DFT results

| Crystal | Symmetry | Functional | Result |
|---|---|---|---|
| cubic perovskite BaRuO3 | Pm-3m | r2SCAN | Ru magnetic moment 1.26 μ_B; O magnetic moment 0.19 μ_B |
| Mg₄HfAu₅ | #123 | r2SCAN | Hf magnetic moment 0.30 μ_B |
| NaAg₂ZnBr₆ | #15 | r2SCAN+rVV10 | Ag magnetic moment 0.17 μ_B |
| MnPtSbO6 | Pc | r2SCAN+U | Mn magnetic moment 3.34 μ_B; Pt magnetic moment 0.04 μ_B |
| PaPuO₄ | #141 | r2SCAN | Pa magnetic moment 0.17 μ_B; Pu magnetic moment 4.30 μ_B |
| Fe₉ZnSi₂ | #139 | r2SCAN | Zn magnetic moment -0.08 μ_B; Si magnetic moment -0.10 μ_B |
| V2CrFe | P4/mmm | r2SCAN | V magnetic moment -1.41 μ_B; Cr magnetic moment 1.71 μ_B; Fe magnetic moment 2.29 μ_B |
| GdY₁₅O₂₄ | #5 | r2SCAN | Gd magnetic moment 6.85 μ_B |